Relaxed structures from a DFT study of a Si dangling bond (backed by two O and one Si) near the interface of SiO2 on Si(111)

They can include metastable forms and reference structures, such as a clean host or a free molecule. Learned potentials proposed many of the starting structures, and made any amorphous part.

A reaction's end (H8O85Si182), relaxed in r2SCAN:
275
Lattice="11.5491 0 0 0 13.3358 0 -0.2515 0.7446 30.4363" pbc="T T T"
Si 9.54 3.623 0.549
Si 7.612 0.199 0.635
Si 11.437 0.281 0.681
Si 1.955 3.449 0.723
Si 0.03 6.897 0.724
Si 3.75 6.933 0.733
Si 1.852 10.273 0.706
Si 5.605 10.333 0.68
Si 9.587 10.26 0.658
Si 3.78 0.387 0.765
Si 5.671 3.598 0.802
Si 7.615 6.851 0.84
Si 7.589 9.166 1.335
Si 7.644 2.461 1.379
Si 11.457 2.506 1.425
Si 1.848 12.519 1.42
Si 1.894 5.713 1.477
Si 9.608 5.804 1.475
Si 11.49 9.135 1.475
Si 3.751 9.153 1.511
Si 5.673 12.523 1.493
Si 9.541 12.47 1.466
Si 5.656 5.814 1.57
Si 3.818 2.498 1.737
Si 7.616 9.156 3.74
Si 7.644 2.469 3.772
Si 11.471 2.491 3.805
Si 1.872 5.769 3.841
Si 9.585 5.8 3.831
Si 11.477 9.139 3.827
Si 1.847 12.495 3.797
Si 5.691 12.496 3.848
Si 9.547 12.477 3.821
Si 5.683 5.817 3.902
Si 3.773 9.15 3.856
Si 3.791 2.484 4.028
Si 1.823 1.36 4.648
Si 9.553 1.367 4.6
Si 7.639 4.693 4.59
Si 11.487 4.691 4.64
Si 1.849 8.012 4.603
Si 9.533 8.039 4.585
Si 5.711 8.056 4.621
Si 3.759 11.381 4.624
Si 7.619 11.36 4.594
Si 11.477 11.37 4.599
Si 5.742 1.364 4.664
Si 3.777 4.715 4.72
Si 1.834 1.355 7.008
Si 5.729 1.359 7.01
Si 9.553 1.365 6.964
Si 3.781 4.708 7.047
Si 7.64 4.702 6.953
Si 11.486 4.697 6.99
Si 1.855 8.023 6.958
Si 5.713 8.05 6.979
Si 9.545 8.037 6.959
Si 3.77 11.375 6.985
Si 7.63 11.358 6.959
Si 11.474 11.368 6.96
Si 9.552 3.588 7.75
Si 1.839 10.244 7.745
Si 7.643 0.236 7.768
Si 11.456 0.241 7.782
Si 3.779 0.26 7.782
Si 1.848 3.583 7.787
Si 5.726 3.591 7.764
Si 3.783 6.939 7.772
Si 7.625 6.923 7.765
Si 11.476 6.927 7.753
Si 5.702 10.268 7.768
Si 9.553 10.256 7.761
Si 3.781 0.259 10.15
Si 1.854 3.587 10.135
Si 5.735 3.59 10.11
Si 9.555 3.593 10.1
Si -0.058 6.928 10.114
Si 3.786 6.927 10.12
Si 7.627 6.927 10.133
Si 1.836 10.236 10.101
Si 5.708 10.265 10.127
Si 9.558 10.26 10.13
Si 7.636 13.572 10.121
Si 11.454 13.575 10.142
Si -0.087 2.475 10.891
Si 3.802 2.507 10.893
Si 7.649 2.458 10.89
Si 1.866 5.811 10.913
Si 5.696 5.801 10.914
Si 9.565 5.82 10.882
Si -0.084 9.134 10.942
Si 3.771 9.15 10.882
Si 7.634 9.158 10.918
Si 1.84 12.452 10.882
Si 5.71 12.479 10.936
Si 9.529 12.47 10.964
Si -0.08 2.478 13.235
Si 3.818 2.534 13.241
Si 7.667 2.454 13.24
Si 9.584 5.824 13.229
Si 3.769 9.147 13.223
Si 1.833 12.434 13.228
Si 1.883 5.81 13.276
Si 5.691 5.789 13.276
Si -0.093 9.124 13.32
Si 7.641 9.162 13.282
Si 5.711 12.481 13.305
Si 9.506 12.479 13.341
Si 1.887 1.358 13.846
Si 7.666 4.688 13.941
Si 5.718 1.398 14.03
Si -0.053 4.699 14.022
Si 5.699 8.036 13.96
Si 3.77 11.352 14.029
Si 9.575 1.379 14.128
Si 1.872 8.029 14.06
Si 9.515 8.006 14.125
Si 11.431 11.361 14.069
Si 3.771 4.719 14.192
Si 7.591 11.348 14.2
Si 1.924 1.327 16.129
Si 7.695 4.653 16.256
Si 5.697 8.034 16.28
Si 5.715 1.413 16.375
Si -0.022 4.715 16.368
Si 1.889 8.036 16.417
Si 3.743 11.34 16.376
Si 11.373 11.349 16.427
Si 9.607 1.402 16.525
Si 9.483 7.942 16.517
Si 3.764 4.722 16.643
Si 7.549 11.328 16.628
Si 3.8 13.579 17.039
Si 1.797 3.435 17.141
Si 1.769 10.275 17.103
Si 0.064 13.602 17.078
Si 5.8 3.644 17.172
Si 9.621 3.678 17.245
Si 7.465 6.788 17.161
Si -0.036 6.93 17.174
Si 7.605 13.644 17.186
Si 3.854 7.041 17.322
Si 5.554 10.149 17.29
Si 9.491 10.151 17.315
H 3.75 13.61 18.519
O 1.459 2.961 18.705
O 6.964 6.472 18.727
O 1.657 10.325 18.737
O 0.534 13.746 18.665
O 7.41 0.539 18.812
O 6.149 3.888 18.779
O 9.751 3.922 18.883
O 4.143 7.432 18.928
O 5.233 9.849 18.904
O 9.56 9.914 18.962
Si 0.134 6.858 19.51
Si 1.175 1.607 19.551
Si 6.597 5.179 19.663
H 2.821 4.432 19.773
H 3.427 4.859 19.799
H 1.149 5.872 19.922
Si 4.529 8.724 19.871
O 10.208 6.32 20.03
O 7.985 11.659 20.048
O 0.57 8.322 20.121
Si 9.54 4.84 20.215
Si 1.605 9.581 20.162
Si 8.021 13.265 20.162
O 2.534 1.103 20.266
Si 8.906 10.371 20.369
O 9.527 13.792 20.362
O 7.949 4.878 20.493
O 3.126 9.183 20.536
O 0.118 1.903 20.729
O 5.359 5.422 20.684
O 7.985 9.242 21.064
O 5.524 8.498 21.153
O 1.117 10.678 21.235
O 10.049 10.738 21.429
O 7.186 13.735 21.427
Si 10.62 0.908 21.455
O 4.769 1.39 21.541
O 10.211 4.201 21.521
Si 3.17 1.465 21.699
Si -0.127 11.307 22.033
O -0.17 12.92 21.978
O 2.724 2.961 22.144
Si 6.705 9.181 22.056
Si 5.214 5.54 22.29
Si 6.028 0.878 22.401
O 9.993 1.819 22.648
O 1.397 6.823 22.588
O 6.305 10.662 22.58
O 6.66 6.123 22.692
O 3.952 6.46 22.756
O 2.651 13.773 22.848
Si 10.45 3.373 22.875
H 0.61 7.223 22.963
O 5.133 4.125 23.068
O 6.628 2.029 23.347
O 0.437 3.406 23.286
O 5.559 13.009 23.343
Si 2.007 3.387 23.539
O 7.082 8.445 23.473
Si 2.566 6.349 23.61
O -0.009 10.838 23.561
Si 6.037 11.578 23.883
Si 7.021 6.927 24.03
Si 6.012 3.285 24.13
O 9.704 4.076 24.108
O 2.467 4.814 24.075
Si 2.282 0.704 24.413
O 2.381 2.293 24.671
O 8.419 6.369 24.657
O 0.757 13.613 24.679
O 7.235 4.08 24.794
O 4.825 11.034 24.796
O 7.341 11.747 24.845
O 2.3 10.868 24.935
H 9.868 13.072 24.858
O 2.389 7.159 25.011
Si 0.716 10.58 24.968
Si 8.648 4.797 25.063
O 5.783 6.632 25.058
O 5.049 2.836 25.346
O 0.575 9.018 25.303
O 3.312 13.234 25.361
Si 3.548 11.646 25.578
Si 11.111 13.063 25.625
Si 1.479 7.939 26.094
O 0.025 11.557 26.056
Si 7.547 11.978 26.438
O 9.096 4.669 26.611
Si 5.726 6.263 26.641
O 7.532 13.547 26.819
Si 5.09 3.239 26.912
O 8.948 11.295 26.884
O 10.928 13.98 26.932
O 5.795 4.697 27.022
O 0.357 7.123 26.959
O 7.039 7.019 27.16
O 2.479 8.603 27.185
O 3.762 11.421 27.169
O 4.357 6.788 27.286
O 6.371 11.261 27.253
O 3.625 3.302 27.564
O 5.911 2.115 27.72
O 8.476 2.427 27.797
O 10.932 3.16 27.799
O 10.639 9.369 27.787
Si 7.307 1.349 27.946
O 1.556 1.759 27.909
Si 9.418 3.722 27.885
Si -0.044 1.661 28.031
Si 3.764 8.085 28.024
O 4.911 9.217 28.028
Si 5.026 10.826 27.994
O 9.475 7.048 28.085
Si 10.915 7.781 28.069
Si 9.317 10.271 28.079
O 8.074 9.235 28.243
Si 7.976 7.623 28.29
Si 2.685 2.623 28.677
O 9.219 4.447 29.324
O 7.327 0.719 29.432
O 9.476 11.109 29.448
O 11.072 1.077 29.474
O 0.021 7.607 29.528
O 3.367 7.694 29.527
O 5.072 11.355 29.51
O 3.515 1.568 29.599
O 1.986 3.804 29.563
H 1.619 10.97 29.65
O 7.282 7.215 29.674
H 5.254 4.363 29.756

A reaction's end (H8O85Si182), relaxed in HSE06:
275
Lattice="11.5491 0 0 0 13.3358 0 -0.2515 0.7446 30.4363" pbc="T T T"
Si 9.548 3.619 0.556
Si 7.611 0.209 0.655
Si 11.445 0.282 0.7
Si 1.961 3.454 0.747
Si 0.029 6.902 0.736
Si 3.755 6.934 0.74
Si 1.852 10.279 0.733
Si 5.603 10.335 0.692
Si 9.587 10.26 0.677
Si 3.782 0.393 0.791
Si 5.678 3.601 0.832
Si 7.62 6.856 0.859
Si 7.651 2.466 1.403
Si 11.462 2.508 1.443
Si 7.588 9.171 1.356
Si 1.852 12.522 1.447
Si 1.897 5.72 1.486
Si 9.613 5.802 1.485
Si 11.492 9.138 1.494
Si 3.751 9.154 1.525
Si 5.674 12.524 1.507
Si 9.542 12.474 1.475
Si 5.661 5.819 1.585
Si 3.822 2.503 1.761
Si 7.649 2.473 3.789
Si 11.473 2.494 3.819
Si 1.873 5.774 3.848
Si 9.588 5.8 3.84
Si 11.477 9.141 3.843
Si 7.617 9.16 3.755
Si 1.849 12.499 3.817
Si 9.548 12.481 3.829
Si 5.685 5.822 3.914
Si 3.775 9.152 3.868
Si 5.692 12.498 3.859
Si 3.792 2.488 4.048
Si 9.556 1.368 4.611
Si 7.641 4.698 4.6
Si 11.49 4.694 4.648
Si 1.85 8.014 4.612
Si 9.534 8.04 4.593
Si 5.712 8.059 4.633
Si 3.762 11.383 4.635
Si 7.621 11.364 4.603
Si 11.476 11.373 4.609
Si 1.824 1.364 4.662
Si 5.745 1.366 4.673
Si 3.778 4.721 4.728
Si 1.833 1.359 7.016
Si 5.73 1.361 7.015
Si 9.555 1.368 6.972
Si 7.641 4.706 6.958
Si 11.487 4.701 6.995
Si 1.855 8.025 6.964
Si 9.545 8.038 6.964
Si 5.714 8.053 6.987
Si 3.771 11.377 6.993
Si 7.631 11.361 6.965
Si 11.473 11.371 6.966
Si 3.781 4.713 7.052
Si 1.839 10.247 7.747
Si 7.644 0.239 7.771
Si 11.456 0.244 7.786
Si 3.78 0.263 7.785
Si 1.849 3.587 7.79
Si 5.727 3.594 7.764
Si 9.553 3.592 7.752
Si 3.783 6.942 7.776
Si 7.626 6.926 7.769
Si 11.476 6.93 7.755
Si 5.703 10.271 7.771
Si 9.553 10.258 7.763
Si 3.78 0.262 10.149
Si 1.854 3.59 10.134
Si 5.734 3.593 10.106
Si 9.554 3.597 10.099
Si -0.059 6.931 10.113
Si 3.785 6.93 10.12
Si 7.626 6.929 10.133
Si 1.834 10.239 10.1
Si 5.707 10.268 10.127
Si 9.558 10.262 10.128
Si 7.635 13.575 10.12
Si 11.453 13.578 10.142
Si -0.088 2.479 10.885
Si 3.803 2.51 10.888
Si 7.649 2.461 10.885
Si 1.865 5.814 10.908
Si 5.695 5.803 10.91
Si 9.565 5.824 10.88
Si -0.085 9.137 10.939
Si 3.769 9.153 10.876
Si 7.635 9.16 10.913
Si 1.84 12.454 10.878
Si 5.709 12.483 10.932
Si 9.529 12.472 10.959
Si -0.082 2.481 13.225
Si 3.818 2.537 13.233
Si 7.665 2.457 13.232
Si 9.582 5.827 13.226
Si 3.766 9.15 13.214
Si 1.831 12.436 13.22
Si 1.881 5.812 13.267
Si 5.688 5.791 13.268
Si -0.096 9.126 13.314
Si 7.641 9.163 13.273
Si 5.708 12.485 13.296
Si 9.504 12.481 13.33
Si 1.886 1.362 13.829
Si 7.664 4.69 13.931
Si 5.697 8.038 13.946
Si 5.717 1.401 14.023
Si -0.054 4.7 14.013
Si 1.869 8.03 14.047
Si 3.769 11.354 14.017
Si 9.573 1.381 14.113
Si 9.513 8.009 14.121
Si 11.429 11.364 14.059
Si 3.768 4.722 14.181
Si 7.589 11.35 14.181
Si 1.925 1.33 16.109
Si 7.69 4.655 16.244
Si 5.695 8.036 16.262
Si 5.715 1.417 16.366
Si -0.022 4.715 16.358
Si 1.884 8.037 16.399
Si 3.738 11.342 16.36
Si 11.367 11.353 16.414
Si 9.606 1.406 16.504
Si 9.479 7.945 16.512
Si 3.762 4.729 16.625
Si 7.542 11.331 16.599
Si 3.798 13.582 17.019
Si 1.8 3.434 17.127
Si 7.458 6.788 17.148
Si 1.764 10.276 17.083
Si 0.065 13.608 17.055
Si 5.795 3.65 17.16
Si 9.618 3.68 17.227
Si -0.038 6.93 17.162
Si 7.607 13.642 17.166
Si 3.852 7.05 17.303
Si 5.552 10.152 17.267
Si 9.48 10.16 17.3
H 3.74 13.613 18.498
O 0.539 13.753 18.638
O 1.479 2.954 18.691
O 6.953 6.47 18.709
O 1.654 10.316 18.713
O 7.425 0.52 18.791
O 6.133 3.898 18.766
O 9.744 3.925 18.862
O 4.146 7.447 18.905
O 5.24 9.854 18.88
O 9.532 9.946 18.946
Si 1.185 1.602 19.533
Si 0.142 6.853 19.497
H 2.806 4.479 19.739
Si 6.589 5.183 19.65
H 3.415 4.901 19.792
Si 4.537 8.734 19.85
H 1.161 5.871 19.905
O 10.224 6.306 20.021
O 0.585 8.315 20.1
Si 1.611 9.579 20.139
O 7.978 11.673 20.091
Si 9.537 4.835 20.197
Si 8.022 13.279 20.157
O 2.538 1.094 20.254
O 9.53 13.794 20.35
Si 8.9 10.379 20.369
O 7.947 4.888 20.466
O 3.135 9.194 20.51
O 0.126 1.887 20.711
O 5.362 5.416 20.688
O 5.528 8.51 21.134
O 7.985 9.245 21.055
O 1.12 10.674 21.208
Si 10.627 0.897 21.438
O 10.059 10.715 21.419
O 7.187 13.796 21.401
O 4.759 1.383 21.546
O 10.186 4.182 21.504
Si 3.162 1.457 21.691
Si -0.121 11.292 22.016
O -0.178 12.904 21.96
O 2.714 2.951 22.13
Si 6.711 9.168 22.05
Si 5.218 5.526 22.295
Si 6.025 0.879 22.395
O 10.008 1.805 22.634
O 1.416 6.842 22.591
O 6.311 10.633 22.607
O 6.665 6.098 22.701
O 3.964 6.449 22.773
O 2.639 13.769 22.839
Si 10.442 3.363 22.857
H 0.638 7.255 22.964
O 5.135 4.112 23.07
O 0.428 3.42 23.258
O 5.582 12.985 23.311
O 6.602 2.012 23.373
Si 1.994 3.384 23.519
O 7.105 8.416 23.451
O 0.016 10.822 23.54
Si 2.569 6.345 23.613
Si 6.042 11.569 23.891
Si 7.037 6.909 24.028
Si 6.004 3.28 24.143
O 9.694 4.049 24.097
O 2.455 4.807 24.055
Si 2.273 0.702 24.402
O 2.359 2.291 24.651
O 8.429 6.344 24.656
O 0.756 13.6 24.678
O 7.234 4.064 24.802
O 4.821 11.047 24.802
O 2.301 10.873 24.95
O 7.333 11.75 24.865
H 9.863 13.102 24.887
O 2.377 7.136 25.022
Si 0.722 10.573 24.958
Si 8.652 4.772 25.063
O 5.806 6.641 25.068
O 0.588 9.012 25.294
O 3.309 13.241 25.346
O 5.035 2.857 25.363
Si 3.547 11.658 25.581
Si 11.117 13.059 25.634
O 0.009 11.541 26.035
Si 1.473 7.929 26.098
Si 7.537 11.977 26.457
O 9.11 4.642 26.607
Si 5.734 6.274 26.648
O 7.516 13.541 26.847
Si 5.093 3.256 26.927
O 8.937 11.3 26.908
O 5.795 4.712 27.031
O 0.344 7.13 26.966
O 10.975 13.955 26.958
O 7.041 7.024 27.181
O 2.469 8.584 27.194
O 3.762 11.447 27.174
O 4.365 6.802 27.284
O 6.362 11.257 27.267
O 3.639 3.317 27.6
O 5.923 2.133 27.722
O 8.488 2.412 27.802
O 10.94 3.142 27.802
O 10.63 9.372 27.795
O 1.575 1.773 27.932
Si 9.43 3.704 27.889
Si 7.306 1.354 27.961
Si -0.021 1.653 28.049
Si 3.759 8.085 28.03
O 4.885 9.232 28.029
Si 5.014 10.836 28.004
O 9.473 7.051 28.098
Si 10.909 7.788 28.079
Si 9.312 10.271 28.094
Si 7.978 7.628 28.307
O 8.074 9.236 28.255
Si 2.696 2.635 28.706
O 9.233 4.422 29.332
O 7.317 0.747 29.454
O 11.1 1.079 29.495
O 0.009 7.62 29.54
O 3.382 7.692 29.536
O 9.476 11.095 29.469
O 5.069 11.35 29.523
O 3.517 1.579 29.63
O 1.995 3.813 29.591
O 7.294 7.227 29.694
H 1.615 10.985 29.678
H 5.266 4.362 29.789

A reaction's end (H8O85Si182), relaxed in HSE06:
275
Lattice="11.5491 0 0 0 13.3358 0 -0.2515 0.7446 30.4363" pbc="T T T"
Si 9.549 3.618 0.554
Si 7.612 0.208 0.653
Si 11.446 0.282 0.699
Si 1.962 3.453 0.745
Si 0.031 6.901 0.734
Si 3.757 6.933 0.739
Si 1.853 10.279 0.732
Si 5.604 10.334 0.69
Si 9.588 10.259 0.675
Si 3.783 0.393 0.789
Si 5.679 3.6 0.831
Si 7.621 6.856 0.857
Si 7.652 2.466 1.401
Si 11.463 2.507 1.442
Si 7.59 9.17 1.354
Si 1.853 12.522 1.445
Si 1.898 5.719 1.484
Si 9.614 5.801 1.484
Si 11.493 9.137 1.493
Si 3.752 9.153 1.524
Si 5.675 12.523 1.505
Si 9.543 12.473 1.473
Si 5.662 5.819 1.584
Si 3.824 2.502 1.759
Si 7.65 2.472 3.788
Si 11.474 2.493 3.818
Si 1.875 5.774 3.847
Si 9.589 5.8 3.838
Si 11.478 9.141 3.841
Si 7.618 9.159 3.754
Si 1.85 12.498 3.816
Si 9.55 12.48 3.828
Si 5.686 5.821 3.913
Si 3.776 9.151 3.867
Si 5.693 12.497 3.858
Si 3.793 2.487 4.047
Si 9.558 1.368 4.61
Si 7.643 4.697 4.598
Si 11.492 4.694 4.647
Si 1.851 8.014 4.611
Si 9.535 8.039 4.592
Si 5.714 8.058 4.631
Si 3.763 11.382 4.633
Si 7.622 11.363 4.602
Si 11.478 11.372 4.607
Si 1.825 1.363 4.661
Si 5.746 1.365 4.672
Si 3.779 4.72 4.727
Si 1.835 1.358 7.015
Si 5.731 1.36 7.014
Si 9.556 1.367 6.97
Si 7.642 4.705 6.957
Si 11.488 4.7 6.994
Si 1.856 8.024 6.963
Si 9.546 8.037 6.963
Si 5.715 8.052 6.986
Si 3.772 11.376 6.991
Si 7.632 11.361 6.963
Si 11.475 11.37 6.964
Si 3.782 4.712 7.051
Si 1.84 10.246 7.746
Si 7.645 0.238 7.77
Si 11.457 0.243 7.785
Si 3.781 0.262 7.783
Si 1.85 3.586 7.789
Si 5.728 3.593 7.763
Si 9.554 3.591 7.75
Si 3.784 6.941 7.775
Si 7.627 6.925 7.768
Si 11.477 6.93 7.754
Si 5.705 10.271 7.77
Si 9.555 10.257 7.762
Si 3.781 0.261 10.148
Si 1.855 3.589 10.133
Si 5.736 3.592 10.105
Si 9.555 3.596 10.098
Si -0.058 6.93 10.112
Si 3.786 6.929 10.118
Si 7.627 6.928 10.132
Si 1.835 10.238 10.098
Si 5.708 10.268 10.126
Si 9.559 10.261 10.127
Si 7.636 13.574 10.119
Si 11.454 13.577 10.141
Si -0.087 2.478 10.884
Si 3.804 2.509 10.887
Si 7.65 2.46 10.884
Si 1.866 5.813 10.907
Si 5.696 5.802 10.909
Si 9.566 5.823 10.879
Si -0.084 9.136 10.938
Si 3.771 9.153 10.875
Si 7.636 9.159 10.912
Si 1.841 12.453 10.877
Si 5.71 12.482 10.931
Si 9.53 12.472 10.957
Si -0.081 2.48 13.224
Si 3.82 2.536 13.232
Si 7.666 2.456 13.231
Si 9.583 5.827 13.224
Si 3.767 9.149 13.213
Si 1.832 12.435 13.219
Si 1.882 5.811 13.266
Si 5.689 5.79 13.267
Si -0.095 9.125 13.313
Si 7.642 9.162 13.272
Si 5.709 12.485 13.295
Si 9.505 12.48 13.329
Si 1.887 1.361 13.828
Si 7.665 4.689 13.929
Si 5.698 8.038 13.944
Si 5.718 1.4 14.022
Si -0.053 4.7 14.012
Si 1.87 8.029 14.045
Si 3.77 11.354 14.016
Si 9.574 1.38 14.112
Si 9.514 8.008 14.12
Si 11.43 11.363 14.058
Si 3.769 4.722 14.181
Si 7.59 11.349 14.18
Si 1.926 1.33 16.109
Si 7.691 4.654 16.242
Si 5.696 8.036 16.261
Si 5.716 1.416 16.365
Si -0.021 4.714 16.357
Si 1.885 8.036 16.398
Si 3.739 11.342 16.359
Si 11.368 11.352 16.413
Si 9.607 1.404 16.503
Si 9.48 7.944 16.511
Si 3.763 4.728 16.624
Si 7.543 11.329 16.599
Si 3.799 13.581 17.019
Si 1.801 3.434 17.126
Si 7.459 6.788 17.147
Si 1.765 10.275 17.082
Si 0.066 13.607 17.054
Si 5.795 3.649 17.158
Si 9.619 3.679 17.226
Si -0.037 6.929 17.161
Si 7.608 13.641 17.165
Si 3.854 7.049 17.302
Si 5.553 10.152 17.267
Si 9.482 10.158 17.299
H 3.74 13.613 18.498
O 0.54 13.752 18.637
O 1.479 2.954 18.69
O 6.952 6.47 18.707
O 1.655 10.315 18.713
O 7.426 0.519 18.79
O 6.133 3.897 18.764
O 9.745 3.924 18.86
O 4.147 7.446 18.903
O 5.241 9.853 18.88
O 9.534 9.944 18.945
Si 1.186 1.601 19.532
Si 0.144 6.849 19.496
Si 6.589 5.182 19.648
H 2.802 4.483 19.746
H 3.412 4.905 19.791
Si 4.538 8.733 19.849
H 1.163 5.867 19.903
O 10.226 6.303 20.02
O 0.587 8.312 20.098
Si 1.612 9.577 20.138
O 7.98 11.672 20.088
Si 9.538 4.833 20.196
Si 8.023 13.277 20.156
O 2.539 1.094 20.252
O 9.53 13.795 20.35
Si 8.901 10.377 20.368
O 7.948 4.887 20.463
O 3.136 9.192 20.509
O 0.128 1.885 20.711
O 5.363 5.415 20.686
O 5.528 8.508 21.133
O 7.985 9.243 21.054
O 1.12 10.671 21.208
Si 10.628 0.896 21.438
O 10.059 10.712 21.419
O 7.186 13.792 21.4
O 4.76 1.382 21.545
O 10.184 4.179 21.503
Si 3.163 1.456 21.69
Si 6.712 9.167 22.049
Si -0.12 11.29 22.015
O -0.178 12.901 21.959
O 2.715 2.95 22.13
Si 5.219 5.525 22.293
Si 6.026 0.877 22.394
O 10.01 1.803 22.635
O 1.414 6.837 22.591
O 6.312 10.632 22.606
O 6.665 6.097 22.699
O 3.964 6.447 22.771
O 2.64 13.768 22.837
Si 10.443 3.362 22.857
H 0.639 7.255 22.965
O 5.137 4.111 23.068
O 0.429 3.421 23.257
O 5.581 12.983 23.31
O 6.603 2.009 23.372
O 7.106 8.415 23.45
Si 1.995 3.383 23.519
O 0.016 10.82 23.54
Si 2.57 6.343 23.612
Si 6.043 11.567 23.89
Si 7.037 6.908 24.027
Si 6.005 3.278 24.142
O 9.695 4.048 24.096
O 2.458 4.805 24.056
Si 2.273 0.7 24.4
O 2.359 2.289 24.65
O 8.43 6.343 24.654
O 0.756 13.597 24.676
O 7.235 4.062 24.801
O 4.822 11.045 24.801
O 2.301 10.871 24.948
O 7.334 11.749 24.863
H 9.863 13.1 24.886
O 2.379 7.135 25.021
Si 0.722 10.571 24.957
Si 8.653 4.771 25.061
O 5.807 6.64 25.066
O 0.589 9.01 25.294
O 3.31 13.239 25.345
O 5.036 2.856 25.361
Si 3.548 11.657 25.58
Si 11.118 13.057 25.633
O 0.01 11.539 26.034
Si 1.474 7.928 26.097
Si 7.538 11.976 26.456
O 9.111 4.642 26.606
Si 5.735 6.273 26.646
O 7.518 13.54 26.845
Si 5.093 3.254 26.925
O 8.938 11.298 26.907
O 5.796 4.71 27.029
O 0.346 7.128 26.965
O 10.977 13.954 26.957
O 7.042 7.022 27.18
O 2.47 8.583 27.192
O 3.763 11.446 27.172
O 4.367 6.801 27.283
O 6.363 11.256 27.265
O 3.64 3.315 27.598
O 5.923 2.131 27.72
O 8.489 2.412 27.801
O 10.941 3.141 27.8
O 10.631 9.371 27.794
O 1.576 1.772 27.931
Si 9.431 3.703 27.887
Si 7.307 1.353 27.959
Si -0.02 1.652 28.048
Si 3.761 8.084 28.028
O 4.887 9.231 28.027
Si 5.015 10.835 28.002
O 9.474 7.05 28.096
Si 10.911 7.786 28.078
Si 9.313 10.27 28.093
Si 7.979 7.626 28.305
O 8.075 9.235 28.253
Si 2.697 2.635 28.705
O 9.234 4.421 29.331
O 7.318 0.746 29.452
O 11.101 1.079 29.493
O 0.01 7.619 29.539
O 3.384 7.692 29.535
O 9.477 11.093 29.467
O 5.07 11.349 29.522
O 3.518 1.578 29.629
O 1.996 3.813 29.589
O 7.295 7.226 29.693
H 1.616 10.984 29.677
H 5.268 4.361 29.787
